Formula  Space group  Functional  Result
Ba2Bi3  P4/mbm  r2SCAN+rVV10  mean Bader charge (Ba) 1.24 e; mean Bader charge (Bi) -0.83 e
Ba4Ir2O9  P-3m1  r²SCAN  mean Bader charge (Ba) 1.58 e; mean Bader charge (Ir) 1.99 e; mean Bader charge (O) -1.14 e